Computed values

crystal  space group  case  functional  remark  result
Ga vacancy with added 3 H near the interface of SiO2 on the polar faces of GaN  -  3.3 Å into the GaN from interface 1, the Ga face, (0001), of GaN against SiO2  r²SCAN  one site in one model; not checked against measurements  binding energy (positive if bound) relative to 3 separate atoms of interstitial H 4.8 Å into the GaN (Fermi level at mid-gap of GaN) 9.48 eV; binding energy (positive if bound) relative to 3 separate atoms of interstitial H 4.8 Å into the GaN (Fermi level at the CBM of GaN) 9.14 eV
the aqueous cleavage of the Ge-O bond of GeH2(GeH3)-OH (a cluster model of germanium) by water  -  3 further explicit waters, in pure water, associative path  LC-ωPBE-D3(BJ)/SMD//B3LYP-D4  this method missed its lab check; in ωB97M-V/SMD it lies below a neighboring minimum, so is no barrier from that side  Gibbs energy of the first transition state relative to the separated reactants (Ge-O forms and 2 H transfers, 25 °C) 96.1 kJ/mol; Gibbs energy of the second transition state relative to the separated reactants (Ge-O breaks and 2 H transfers, 25 °C) 97.5 kJ/mol
GaN(10-10), with one NH2 on each top Ga and one H on each top N  -  etch step *Ga + *NH2 + HF(g) + H2O(g) → *Ga-F + H2O(g) + NH3(g) (HF turning NH2 into NH3, with H2O as the proton's relay), 0.99 nm² cell  r²SCAN+rVV10  -  change in the cell's outward dipole (after the step, with any gaseous product gone, from the surface before the step) -0.14 e Å
A-La2O3  -  oxygen self-interstitial, net spin 1 μB at charge -1 and 0 μB at charge -2  HISS  one charge is never the lowest (negative U); this method missed its lab check  transition level above valence band (-1/-2) 2.16 eV; transition level below conduction band (-1/-2) 3.73 eV
Al(C2H5)3 adsorbed on Al/Sc-terminated Al3Sc(111) precovered with 2.5 Me-amd per nm²  -  2.03 nm² cell, Me-amd: N,N'-dimethylacetamidinate  rev-vdW-DF2  this method missed its lab check on clean surfaces; the layer rearranges into a higher form than its reference, and a lower one may exist; the clean surface's cell may differ in width  change in adsorption energy from the clean surface (positive if weaker) 0.64 eV
the gas-phase ligand exchange Hf(N(CH3)2)3Cp + AlCl3 → Hf(N(CH3)2)3Cl + AlCpCl2  -  -  ωB97X-D3(BJ)  -  activation entropy at 298 K and 1 bar (from separated reactants, singlet path) -235.5 J/(mol K); zero-point contribution to the activation enthalpy (from separated reactants, singlet path) 12.9 kJ/mol
clean m-HfO2(-111)  -  O atom (bonded to H and O, and to Hf of the surface; donating an H bond to O) of intact adsorbed H2O2, coverage 0.76 per nm²  r²SCAN ΔSCF on r²SCAN+rVV10 geometries  not checked against measurements; at best metastable, as a reacted form is lower  initial-state part of the O 1s shift (relative to O bonded to H and O in gaseous H2O2) 0.16 eV
Ta  Im-3m  substitutional Sc on the Ta site at the 1/2⟨111⟩ edge dislocation, Burgers vector 1/2⟨111⟩, line along ⟨112⟩, glide plane (110), one defect per 8.0 Å of line  GGA-PBEsol  -  distance from Sc to its nearest atom (in the bulk) 2.90 Å; Löwdin charge of Sc (in the bulk) 0.31 e
zinc-blende SiGe  -  zinc-for-silicon substitution, an ordered alloy, net spin 1 μB at charge -1 and 0 μB at charge -2  HISS  such values missed their lab check  effective phonon energy (charge -1, along the -1/-2 configuration coordinate) 19 meV; relaxation energy (charge -2, from the geometry of charge -1) 0.21 eV; Huang Rhys factor (charge -2, from the geometry of charge -1) 8.6; effective phonon energy (charge -2, along the -1/-2 configuration coordinate) 24 meV; emission width at 0 K (electron capture at charge -1) 0.17 eV
fifth transition state in the aqueous cleavage of the Si-N bond of Si(NH2)2(OH)-NHSiH3 (a cluster model of silicon nitride) by OH⁻  -  4 further explicit waters, etchant at 1 mol/L, associative path; at this point: H transfer  ωB97M-V/SMD//B3LYP-D4  -  Si-N Wiberg bond order (bond to the leaving group) 0.34; intrinsic atomic orbital charge on the central Si 1.74 e; intrinsic atomic orbital charge on the leaving N -0.94 e
4H-SiC  -  aluminum-for-carbon substitution, 4H polytype, hexagonal (h) C site, charge +4, 1 unpaired electron, Al relaxed off the site, like an interstitial beside a vacancy, no free-carrier scattering, averaged over directions  PBEsol (partly with r²SCAN force constants) + T-matrix and Boltzmann transport  the same calculation in r2SCAN missed its lab check on dopants that give free carriers; the defect's scattering is probably a little low; leaves out scattering by the defect's spin or reorientation; rough, as it's largely extrapolated to long waves; rough, as its electronic state depends on the k-points; sensitive to a small gap between the defect's levels  lattice thermal conductivity at 300 K (1e21 defects/cm³) 39.1 W/(m K)
underdense amorphous InGaZnO4 of density 4.75 g/cm³  -  O atom (bonded to 1 In and 2 Ga; 3.68 Å from the defect) at an O vacancy holding one H (charge -1; as H on metal; the missing O was bonded to 3 In; nearest metals In at 1.7 Å, In at 1.7 Å, In at 2.2 Å, Zn at 3.1 Å and Zn at 3.3 Å)  r²SCAN  such values missed their lab check; a learned potential made the glass; it may ionize in a larger cell; metals trap two of the electrons, and in HSE06 such forms are almost never as stable as charge +1  quadrupole coupling C_Q of ¹⁷O 5.37 MHz; field-gradient asymmetry η 0.34
pristine RuAl (110) facet  -  O atom (bonded to H and C, and to Ru of the surface) of intact adsorbed phenol, coverage 1.00 per nm²  r²SCAN+rVV10  -  bond length O-H 0.97 Å; bond length O-C 1.37 Å; bond length O-Ru (to the surface) 2.45 Å; height above the adsorbate-free surface's top heavy atom 2.3 Å
HfN  Fm-3m  gallium-for-nitrogen substitution, rich limits set by the pure elements or spontaneous vacancies, ignoring other compounds  optB86b-vdW on r²SCAN geometries  not checked against measurements  solution energy (Hf-rich, Ga from bulk Ga) 3.44 eV; solution energy (N-rich, Ga from bulk Ga) 5.09 eV
amorphous InZnO_x (In/Zn = 1/2)  -  In atom (bonded to 5 O and 1 H; to 6 O without the defect; 1.95 Å from the defect) at interstitial H (charge -1; as H on metal; nearest metals Zn at 1.7 Å, In at 2.0 Å, Zn at 2.7 Å, In at 2.8 Å and Zn at 2.9 Å)  LAK on r²SCAN geometries  such values missed their lab check, which had only other elements; a learned potential made the glass; usually not the lowest form at this charge; includes a lasting rearrangement of the glass  quadrupole coupling C_Q of ¹¹⁵In 105 MHz
ligand exchange reaction [V(H2O)6]³⁺ + C2H4NO2⁻ → [V(C2H5NO2)(OH)(H2O)4]²⁺ + H2O in water  -  ligand, in any protonation state: glycinate  ωB97M-V/SMD//B3LYP-D4 with no outer waters  this method missed its lab check; the method's mean absolute error on like measurements is 9.3 log units  log10 of the binding constant at 25 °C 22.6; standard Gibbs energy of reaction at 25 °C -129.2 kJ/mol
zinc-blende CdTe  F-43m  bromine-for-tellurium substitution  HSE  this method missed its lab check  highest stable charge 1 e; lowest stable charge 0.00 e
PtAl  P213  unsupported 3.1-nm-thick nanosheet with (110) faces, made, 54 atomic layers, both faces Al-terminated and cut 0.65 Å above the next Al/Pt layer, 300 K, current along [001], by projection on atomic spheres  r²SCAN  -  share of the ballistic conductance (layer 37 from the top, Al) 0.2 %; share of the ballistic conductance (layer 38 from the top, Al/Pt) 2.0 %; share of the ballistic conductance (layer 39 from the top, Pt) 1.8 %; share of the ballistic conductance (layer 40 from the top, Pt) 1.9 %; share of the ballistic conductance (layer 41 from the top, Al/Pt) 2.3 %; share of the ballistic conductance (layer 42 from the top, Al) 0.3 %
Y,P-codoped polar orthorhombic HfO2 (Pca2₁) with 3.12% Y and 3.12% P on the cation sites  -  stress-free, one quasi-random Hf30YPO64 cell, lowest unconstrained path found for polarization reversal in 32 formula units  HSE06 on r²SCAN+rVV10 geometries  not checked against measurements; its saddle is one of uniform reversal  switching barrier 25.9 meV per formula unit
SiF3-H Si-H oxidation by H2O2 with HCl, aqueous  -  3 further explicit waters, etchant at 1 mol/L, its parts already together, multistep oxidation  PBE0-D3(BJ)/SMD//B3LYP-D4  this method missed its lab check; in ωB97M-V/SMD it lies below a neighboring minimum, so is no barrier from that side  Gibbs energy of the first transition state relative to the separated reactants (Si-O forms and H transfer, 25 °C) 38.1 kJ/mol
β-Si3N4(0001) with 6.0 NH2 and 6.0 NH per nm²  -  band of the free N-H stretch of hydrogen-bonded NH2 bonded to Hf and Si (the higher in wavenumber of 2 such; one mode per cell) at the reacting site before the step N-H* + N-Hf(NH2)3* → (N)2Hf(NH2)2* + NH3 (earlier: HfCl4 binds at N-H and loses Cl as HCl, then NH3 replaces the grafted group's Cl with NH2, releasing HCl (three times)), 1.5 nm² cell  r²SCAN+rVV10  not checked against measurements  infrared intensity (per cell, field normal to the surface) 4.2 km/mol
Cd(OH)(H2O)2–TeH + H2O (aqueous Cd–Te cleavage, CdTe cluster model)  -  3 further explicit waters, in pure water, hydrolysis  ωB97M-V/SMD//B3LYP-D4  this method missed its lab check; a structure keeps a stray imaginary mode; includes the metal's uptake of water; the metal may hold too few waters  electronic energy of the reactant complex relative to the separated reactants -77.2 kJ/mol; electronic energy of the transition state relative to the separated reactants (Cd-Te breaks) -8.9 kJ/mol; electronic energy of the product complex relative to the separated reactants -6.5 kJ/mol
adsorbate-free Co(0001)  -  C atom (bonded to 2 H, C and I) of intact adsorbed EtI, coverage 1.19 per nm²  r²SCAN ΔSCF on r²SCAN+rVV10 geometries  not checked against measurements; at best metastable, as a reacted form is lower  core-level C 1s binding-energy shift (relative to C bonded to 2 H, C and I in gaseous EtI, after adding the adsorbate-free surface's work function) -2.54 eV; initial-state part of the C 1s shift (relative to C bonded to 2 H, C and I in gaseous EtI, after adding the adsorbate-free surface's work function) 1.05 eV; final-state (screening) part of the C 1s shift (relative to C bonded to 2 H, C and I in gaseous EtI, after adding the adsorbate-free surface's work function) -3.59 eV
an O vacancy with added H near the interface of amorphous HfO2 on amorphous SiO2  -  2.7 Å into the amorphous HfO2 from interface 1  r²SCAN  one site in one model; includes a wider rearrangement of the stack; a lower structure may be missing; the passivant doesn't stay bonded at the defect; a nearby site is lower; a lower state of another sort isn't counted; not checked against measurements  binding energy (positive if bound) relative to a free H atom (Fermi level at the VBM of amorphous HfO2) 4.19 eV